Calculated properties

According to r²SCAN, MgAgGa in P-6m2 has an average volume of magnesium atoms by Bader partitioning of 6.4 Å3, an average volume of silver atoms by Bader partitioning of 24.9 Å3 and an average volume of gallium atoms by Bader partitioning of 22.8 Å3.

According to r²SCAN, Ca$_2$Bi$_2$O$_2$S$_3$ in C2/m, monoclinic has an average volume of calcium atoms by Bader partitioning of 13.5 Å3, an average volume of bismuth atoms by Bader partitioning of 21.5 Å3, an average volume of oxygen atoms by Bader partitioning of 16.7 Å3 and an average volume of sulfur atoms by Bader partitioning of 31.0 Å3.

At the r2SCAN+rVV10 level, C16H12FNO5S in P-1 shows an average volume of carbon atoms by Bader partitioning of 9.8 Å3, an average volume of hydrogen atoms by Bader partitioning of 6.2 Å3, an average volume of oxygen atoms by Bader partitioning of 16.9 Å3, an average volume of nitrogen atoms by Bader partitioning of 22.5 Å3, an average volume of sulfur atoms by Bader partitioning of 5.7 Å3 and an average volume of fluorine atoms by Bader partitioning of 16.0 Å3.

At the r²SCAN level, Ni$_3$AuGa$_2$ in P4/mmm, tetragonal shows an average volume of nickel atoms by Bader partitioning of 11.5 Å3, an average volume of gold atoms by Bader partitioning of 17.7 Å3 and an average volume of gallium atoms by Bader partitioning of 11.6 Å3.

At the r²SCAN level, YV$_6$Sn$_4$Ge$_2$ in P6/mmm, hexagonal shows an average volume of yttrium atoms by Bader partitioning of 15.1 Å3, an average volume of vanadium atoms by Bader partitioning of 12.7 Å3, an average volume of tin atoms by Bader partitioning of 23.6 Å3 and an average volume of germanium atoms by Bader partitioning of 21.5 Å3.

At the r²SCAN level, Hf$_2$CoAl$_8$ in P4/mmm, tetragonal shows an average volume of hafnium atoms by Bader partitioning of 16.6 Å3, an average volume of cobalt atoms by Bader partitioning of 29.9 Å3 and an average volume of aluminum atoms by Bader partitioning of 14.3 Å3.

At the r²SCAN level, Ag$_2$Cu$_2$O$_3$ in I4$_1$/amd, tetragonal shows an average volume of silver atoms by Bader partitioning of 19.1 Å3, an average volume of copper atoms by Bader partitioning of 10.4 Å3 and an average volume of oxygen atoms by Bader partitioning of 11.1 Å3.

At the r2SCAN+rVV10 level, CsNaZrTe3 in Cmcm shows an average volume of cesium atoms by Bader partitioning of 45.2 Å3, an average volume of sodium atoms by Bader partitioning of 10.2 Å3, an average volume of zirconium atoms by Bader partitioning of 16.7 Å3 and an average volume of tellurium atoms by Bader partitioning of 56.0 Å3.

At the r²SCAN level, HfZr$_2$P in Cmcm, orthorhombic shows an average volume of hafnium atoms by Bader partitioning of 20.2 Å3, an average volume of zirconium atoms by Bader partitioning of 18.4 Å3 and an average volume of phosphorus atoms by Bader partitioning of 22.1 Å3.

At the r2SCAN+rVV10 level, C$_5$H$_6$N$_2$O$_3$ in P2$_1$/c, monoclinic shows an average volume of carbon atoms by Bader partitioning of 8.6 Å3, an average volume of hydrogen atoms by Bader partitioning of 3.8 Å3, an average volume of oxygen atoms by Bader partitioning of 17.4 Å3 and an average volume of nitrogen atoms by Bader partitioning of 13.1 Å3.

At the r2SCAN+rVV10 level, Rb$_2$FeSe$_2$ in Ibam, orthorhombic shows an average volume of rubidium atoms by Bader partitioning of 29.6 Å3, an average volume of iron atoms by Bader partitioning of 13.7 Å3 and an average volume of selenium atoms by Bader partitioning of 41.2 Å3.

At the r²SCAN level, Sc$_4$W$_2$Ga$_3$C$_3$ in C2/c, monoclinic shows an average volume of scandium atoms by Bader partitioning of 10.5 Å3, an average volume of tungsten atoms by Bader partitioning of 15.9 Å3, an average volume of gallium atoms by Bader partitioning of 22.7 Å3 and an average volume of carbon atoms by Bader partitioning of 13.3 Å3.

According to r²SCAN, Ag$_3$CuSe$_2$ in I4$_1$32, cubic has an average volume of silver atoms by Bader partitioning of 19.0 Å3, an average volume of copper atoms by Bader partitioning of 14.4 Å3 and an average volume of selenium atoms by Bader partitioning of 25.6 Å3.

According to r²SCAN, HfGe in Pnma, orthorhombic has an average volume of hafnium atoms by Bader partitioning of 15.1 Å3 and an average volume of germanium atoms by Bader partitioning of 21.2 Å3.

At the r²SCAN level, La$_2$MnNi$_3$P$_4$ in P$\bar{4}$m2, tetragonal shows an average volume of lanthanum atoms by Bader partitioning of 19.5 Å3, an average volume of manganese atoms by Bader partitioning of 11.8 Å3, an average volume of nickel atoms by Bader partitioning of 12.3 Å3 and an average volume of phosphorus atoms by Bader partitioning of 18.0 Å3.

At the r²SCAN level, CaY$_3$Co$_8$P$_8$ in P4/mmm, tetragonal shows an average volume of calcium atoms by Bader partitioning of 11.8 Å3, an average volume of yttrium atoms by Bader partitioning of 13.7 Å3, an average volume of cobalt atoms by Bader partitioning of 11.4 Å3 and an average volume of phosphorus atoms by Bader partitioning of 16.4 Å3.

At the r²SCAN level, Y$_3$FeAg in P2$_1$/m, monoclinic shows an average volume of yttrium atoms by Bader partitioning of 20.8 Å3, an average volume of iron atoms by Bader partitioning of 26.9 Å3 and an average volume of silver atoms by Bader partitioning of 37.5 Å3.

According to r²SCAN, Rh$_2$TiIn in I4/mmm, tetragonal has an average volume of rhodium atoms by Bader partitioning of 18.6 Å3, an average volume of titanium atoms by Bader partitioning of 9.7 Å3 and an average volume of indium atoms by Bader partitioning of 15.0 Å3.

At the r2SCAN+rVV10 level, SrThP$_2$ in R$\bar{3}$m, rhombohedral shows an average volume of strontium atoms by Bader partitioning of 19.4 Å3, an average volume of thorium atoms by Bader partitioning of 22.4 Å3 and an average volume of phosphorus atoms by Bader partitioning of 34.0 Å3.

At the r2SCAN+rVV10 level, Li$_4$Ra$_3$As$_4$ in Immm, orthorhombic shows an average volume of lithium atoms by Bader partitioning of 4.2 Å3, an average volume of radium atoms by Bader partitioning of 31.4 Å3 and an average volume of arsenic atoms by Bader partitioning of 42.8 Å3.

At the r2SCAN+rVV10 level, BaAg$_2$SiSe$_2$S$_2$ in C2, monoclinic shows an average volume of silver atoms by Bader partitioning of 22.2 Å3, an average volume of barium atoms by Bader partitioning of 26.4 Å3, an average volume of silicon atoms by Bader partitioning of 6.7 Å3, an average volume of selenium atoms by Bader partitioning of 30.5 Å3 and an average volume of sulfur atoms by Bader partitioning of 27.4 Å3.

According to r²SCAN, Pd5Ga2 in Pnma has an average volume of palladium atoms by Bader partitioning of 15.9 Å3 and an average volume of gallium atoms by Bader partitioning of 11.5 Å3.

According to r2SCAN+U, BiCr$_2$TaO$_8$ in Cmmm, orthorhombic has an average volume of bismuth atoms by Bader partitioning of 12.7 Å3, an average volume of chromium atoms by Bader partitioning of 7.9 Å3, an average volume of tantalum atoms by Bader partitioning of 8.9 Å3 and an average volume of oxygen atoms by Bader partitioning of 12.3 Å3.

At the r²SCAN level, Sr$_3$Au$_3$In$_8$ in C2/m, monoclinic shows an average volume of strontium atoms by Bader partitioning of 19.9 Å3, an average volume of gold atoms by Bader partitioning of 29.6 Å3 and an average volume of indium atoms by Bader partitioning of 26.1 Å3.

At the r²SCAN level, Ag$_2$AuZn$_6$ in C2/m, monoclinic shows an average volume of silver atoms by Bader partitioning of 19.1 Å3, an average volume of gold atoms by Bader partitioning of 21.5 Å3 and an average volume of zinc atoms by Bader partitioning of 14.5 Å3.

According to r2SCAN+rVV10, Rb$_3$AgTe$_2$ in R$\bar{3}$c, rhombohedral has an average volume of rubidium atoms by Bader partitioning of 33.1 Å3, an average volume of silver atoms by Bader partitioning of 38.8 Å3 and an average volume of tellurium atoms by Bader partitioning of 61.8 Å3.

At the r2SCAN+U level, Cr$_2$O$_2$(PO$_4$)(P$_2$O$_7$) in P2$_1$/c, monoclinic shows an average volume of chromium atoms by Bader partitioning of 6.3 Å3, an average volume of phosphorus atoms by Bader partitioning of 2.8 Å3 and an average volume of oxygen atoms by Bader partitioning of 15.2 Å3.

According to r²SCAN, BaZr$_2$O$_5$ in C2/m, monoclinic has an average volume of barium atoms by Bader partitioning of 24.5 Å3, an average volume of zirconium atoms by Bader partitioning of 10.4 Å3 and an average volume of oxygen atoms by Bader partitioning of 15.3 Å3.

According to r²SCAN, V$_8$CrMn$_2$ in C2/m, monoclinic has an average volume of vanadium atoms by Bader partitioning of 12.2 Å3, an average volume of chromium atoms by Bader partitioning of 14.2 Å3 and an average volume of manganese atoms by Bader partitioning of 14.7 Å3.

At the r²SCAN level, Hf$_4$ON in I4$_1$md, tetragonal shows an average volume of hafnium atoms by Bader partitioning of 17.7 Å3, an average volume of oxygen atoms by Bader partitioning of 10.0 Å3 and an average volume of nitrogen atoms by Bader partitioning of 11.4 Å3.

According to r²SCAN, MnFeIrGa in F$\bar{4}$3m, cubic has an average volume of manganese atoms by Bader partitioning of 10.2 Å3, an average volume of iron atoms by Bader partitioning of 11.7 Å3, an average volume of iridium atoms by Bader partitioning of 19.8 Å3 and an average volume of gallium atoms by Bader partitioning of 11.4 Å3.

At the r²SCAN level, SrPd$_4$CuIn$_2$ in R$\bar{3}$m, rhombohedral shows an average volume of strontium atoms by Bader partitioning of 19.9 Å3, an average volume of palladium atoms by Bader partitioning of 21.5 Å3, an average volume of copper atoms by Bader partitioning of 12.1 Å3 and an average volume of indium atoms by Bader partitioning of 18.7 Å3.